DFT results

## In₃ClF₂ (#129)
r2SCAN+rVV10 results
shear modulus G: 9 GPa
Young's modulus: 23 GPa